Computed values

## Zn2SnO4 (P4122) doped with Zr on 3.12% of the Zn sites (7.7×10²⁰ cm⁻³), periodic array of neutral dopants, site beside 6 O, at the undoped r2SCAN lattice, site symmetry 2, no spin-orbit coupling
LAK on r2SCAN geometries results
remark: the same calculation in HSE06 missed its lab check; another form is close in energy, and other methods may prefer it
height of the Fermi level above the valence band top: 3.584 eV
energy upshift ΔE of the fundamental absorption edge: 1.312 eV
electron optical effective mass: 0.478 m_e
bare plasma frequency ω_p: 2.11 eV

## GaN (P63mc) with Cl on 2.78% of the N sites (1.2×10²¹ cm⁻³), periodic array of neutral dopants, at the undoped r2SCAN lattice, no spin-orbit coupling
TASK on r2SCAN geometries results
remark: the same calculation in HSE06 missed its lab check; the Fermi level is uncertain
height of the Fermi level above the valence band top: 4.633 eV
energy upshift ΔE of the fundamental absorption edge: 1.953 eV

## α-Ga2O3 (R-3c) doped with Zr on 3.12% of the Ga sites (1.3×10²¹ cm⁻³), periodic array of neutral dopants, at the undoped r2SCAN lattice, no spin-orbit coupling
TASK on r2SCAN geometries results
remark: the same calculation in HSE06 missed its lab check
height of the Fermi level above the valence band top: 5.838 eV
electron optical effective mass: 0.500 m_e
bare plasma frequency ω_p: 1.89 eV

## InAs (F-43m) with Pb on 1.56% of the In sites (2.8×10²⁰ cm⁻³), periodic array of neutral dopants, at the undoped r2SCAN+rVV10 lattice, no spin-orbit coupling
LAK on r2SCAN geometries results
remark: the same calculation in HSE06 missed its lab check; the band is ill-defined, so it's taken as rigid; dopant states pin the Fermi level, so the carrier count is an estimate
height of the Fermi level above the valence band top: 1.028 eV
energy upshift ΔE of the fundamental absorption edge: 0.466 eV

## Si-doped InAlP2 (P-4m2, 3.12% of In sites substituted, 3.4×10²⁰ cm⁻³), ordered alloy, periodic array of neutral dopants, at the undoped r2SCAN lattice, no spin-orbit coupling
DFT-r2SCAN results
remark: the same calculation in HSE06 missed its lab check; the sampled k-points may miss some valleys
height of the Fermi level above the valence band top: 2.023 eV
electron optical effective mass: 0.444 m_e
bare plasma frequency ω_p: 1.03 eV

## cubic BN (F-43m) with Ge on 6.25% of the B sites (5.3×10²¹ cm⁻³), periodic array of neutral dopants, at the undoped r2SCAN lattice, no spin-orbit coupling
DFT-r2SCAN results
remark: the same calculation in HSE06 missed its lab check; the Fermi level is uncertain
height of the Fermi level above the valence band top: 5.854 eV

## cubic SrTiO3 (Pm-3m) with H on 2.08% of the O sites (1.0×10²¹ cm⁻³), periodic array of neutral dopants, at the undoped r2SCAN lattice, no spin-orbit coupling
TASK on r2SCAN geometries results
remark: the same calculation in HSE06 missed its lab check
height of the Fermi level above the valence band top: 3.004 eV
electron optical effective mass: 0.799 m_e
bare plasma frequency ω_p: 1.35 eV

## Ta-doped rutile GeO2 (P42/mnm) with 2.08% of the Ge sites substituted (7.5×10²⁰ cm⁻³), periodic array of neutral dopants, at the undoped r2SCAN lattice, no spin-orbit coupling
LAK on r2SCAN geometries results
remark: the same calculation in HSE06 missed its lab check; dopant states pin the Fermi level, so the carrier count is an estimate
height of the Fermi level above the valence band top: 3.088 eV
energy upshift ΔE of the fundamental absorption edge: 0.239 eV

## α-Ga2O3 (R-3c) doped with Ge on 3.12% of the Ga sites (1.3×10²¹ cm⁻³), periodic array of neutral dopants, at the undoped r2SCAN lattice, no spin-orbit coupling
DFT-r2SCAN results
remark: the same calculation in HSE06 missed its lab check
height of the Fermi level above the valence band top: 4.683 eV
electron optical effective mass: 0.439 m_e
bare plasma frequency ω_p: 2.02 eV

## Sn-substituted GaP (F-43m, Ga-site dopant fraction 6.25%, dopant concentration 1.5×10²¹ cm⁻³), periodic array of neutral dopants, at the undoped r2SCAN lattice, no spin-orbit coupling
TASK on r2SCAN geometries results
remark: the same calculation in HSE06 missed its lab check; the sampled k-points may miss some valleys
height of the Fermi level above the valence band top: 2.514 eV

## P4̅m2 InAlP2 with Se at 1.4×10²¹ cm⁻³ on 6.25% of P sites, ordered alloy, periodic array of neutral dopants, at the undoped r2SCAN lattice, no spin-orbit coupling
LAK on r2SCAN geometries results
remark: the same calculation in HSE06 missed its lab check; the sampled k-points may miss some valleys
height of the Fermi level above the valence band top: 2.698 eV
electron optical effective mass: 0.481 m_e
bare plasma frequency ω_p: 1.97 eV

## rutile-phase GeO2 (space group P42/mnm) with 3.12% of the O atoms replaced by Cl (2.2×10²¹ cm⁻³), periodic array of neutral dopants, at the undoped r2SCAN lattice, no spin-orbit coupling
DFT-r2SCAN results
remark: the same calculation in HSE06 missed its lab check
height of the Fermi level above the valence band top: 3.910 eV
energy upshift ΔE of the fundamental absorption edge: 1.759 eV
electron optical effective mass: 0.607 m_e
bare plasma frequency ω_p: 2.25 eV

## Cl-doped α-Ga2O3 (space group R-3c), 1.04% Cl on the O sublattice, 6.5×10²⁰ cm⁻³, periodic array of neutral dopants, at the undoped r2SCAN lattice, no spin-orbit coupling
TASK on r2SCAN geometries results
remark: the same calculation in HSE06 missed its lab check
height of the Fermi level above the valence band top: 5.396 eV
electron optical effective mass: 0.389 m_e
bare plasma frequency ω_p: 1.52 eV

## Sn-substituted AlP (F-43m, Al-site dopant fraction 6.25%, dopant concentration 1.5×10²¹ cm⁻³), periodic array of neutral dopants, at the undoped r2SCAN lattice, no spin-orbit coupling
TASK on r2SCAN geometries results
remark: the same calculation in HSE06 missed its lab check; the Fermi level is uncertain
height of the Fermi level above the valence band top: 2.870 eV

## O-site-doped In2O3 (Ia-3) with [F]/([F] + [O]) = 1.04% (4.8×10²⁰ cm⁻³), periodic array of neutral dopants, at the undoped r2SCAN lattice, no spin-orbit coupling
LAK on r2SCAN geometries results
remark: the same calculation in HSE06 missed its lab check
height of the Fermi level above the valence band top: 2.701 eV
energy upshift ΔE of the fundamental absorption edge: 0.792 eV
electron optical effective mass: 0.336 m_e
bare plasma frequency ω_p: 1.40 eV

## anatase TiO2 (I41/amd) with Sb/(Sb+Ti) = 3.12% (9.1×10²⁰ cm⁻³), periodic array of neutral dopants, at the undoped r2SCAN lattice, no spin-orbit coupling
DFT-r2SCAN results
remark: the same calculation in HSE06 missed its lab check
height of the Fermi level above the valence band top: 2.966 eV
electron optical effective mass: 0.913 m_e
bare plasma frequency ω_p: 1.17 eV

## anatase TiO2 (I41/amd) with W/(W+Ti) = 3.12% (9.1×10²⁰ cm⁻³), periodic array of neutral dopants, at the undoped r2SCAN lattice, no spin-orbit coupling
TASK on r2SCAN geometries results
remark: the same calculation in HSE06 missed its lab check; the Fermi level is uncertain
height of the Fermi level above the valence band top: 3.522 eV

## MgZnO2 (Pmc2₁) with 6.25% Sb substitution for Zn (1.3×10²¹ cm⁻³), ordered alloy, periodic array of neutral dopants, at the undoped r2SCAN lattice, site symmetry m, no spin-orbit coupling
DFT-r2SCAN results
remark: the same calculation in HSE06 missed its lab check; another form is close in energy, and other methods may prefer it; the Fermi level is uncertain
height of the Fermi level above the valence band top: 3.703 eV
energy upshift ΔE of the fundamental absorption edge: 1.058 eV

## wurtzite CdS (P63mc) with Al on 1.39% of the Cd sites (2.8×10²⁰ cm⁻³), periodic array of neutral dopants, at the undoped r2SCAN+rVV10 lattice, no spin-orbit coupling
LAK on r2SCAN geometries results
remark: the same calculation in HSE06 missed its lab check
height of the Fermi level above the valence band top: 2.619 eV
energy upshift ΔE of the fundamental absorption edge: 0.707 eV
electron optical effective mass: 0.318 m_e
bare plasma frequency ω_p: 1.10 eV

## Zn2SnO4 (P4122) with Ga on 3.12% of the Zn sites (7.7×10²⁰ cm⁻³), periodic array of neutral dopants, site beside 6 O, at the undoped r2SCAN lattice, site symmetry 2, no spin-orbit coupling
DFT-r2SCAN results
remark: the same calculation in HSE06 missed its lab check; another form is close in energy, and other methods may prefer it
height of the Fermi level above the valence band top: 2.925 eV
energy upshift ΔE of the fundamental absorption edge: 0.915 eV
electron optical effective mass: 0.398 m_e
bare plasma frequency ω_p: 1.63 eV

## α-Ga2O3 (R-3c) doped with Ta on 3.12% of the Ga sites (1.3×10²¹ cm⁻³), periodic array of neutral dopants, at the undoped r2SCAN lattice, site symmetry 1, no spin-orbit coupling
TASK on r2SCAN geometries results
remark: the same calculation in HSE06 missed its lab check; another form is close in energy, and other methods may prefer it; dopant states pin the Fermi level, so the carrier count is an estimate
height of the Fermi level above the valence band top: 5.546 eV

## substitutionally Ta-doped Zn2SnO4 (P4122) (12.5% of Sn sites, 1.5×10²¹ cm⁻³), periodic array of neutral dopants, at the undoped r2SCAN lattice, no spin-orbit coupling
HSE06 on r2SCAN geometries results
remark: this method missed its lab check
height of the Fermi level above the valence band top: 4.575 eV
energy upshift ΔE of the fundamental absorption edge: 1.348 eV
electron optical effective mass: 0.479 m_e
bare plasma frequency ω_p: 2.11 eV

## InGaZnO4 (R3m) with Si on 4% of the Zn sites (4.9×10²⁰ cm⁻³), crystal with Ga and Zn in separate layers, periodic array of neutral dopants, at the undoped r2SCAN lattice, site symmetry m, no spin-orbit coupling
DFT-r2SCAN results
remark: the same calculation in HSE06 missed its lab check
height of the Fermi level above the valence band top: 2.839 eV
energy upshift ΔE of the fundamental absorption edge: 1.096 eV
electron optical effective mass: 0.419 m_e
bare plasma frequency ω_p: 1.80 eV

## InN (P63mc) with Te on 2.78% of the N sites (8.9×10²⁰ cm⁻³), periodic array of neutral dopants, at the undoped r2SCAN lattice, no spin-orbit coupling
LAK on r2SCAN geometries results
remark: the same calculation in HSE06 missed its lab check
height of the Fermi level above the valence band top: 1.833 eV
energy upshift ΔE of the fundamental absorption edge: 1.641 eV
electron optical effective mass: 0.414 m_e
bare plasma frequency ω_p: 1.72 eV

## substitutionally Sb-doped Zn2SnO4 (P4122) (12.5% of Sn sites, 1.5×10²¹ cm⁻³), periodic array of neutral dopants, at the undoped r2SCAN lattice, no spin-orbit coupling
HSE06 on r2SCAN geometries results
remark: this method missed its lab check; the Fermi level is uncertain
height of the Fermi level above the valence band top: 4.392 eV
energy upshift ΔE of the fundamental absorption edge: 1.165 eV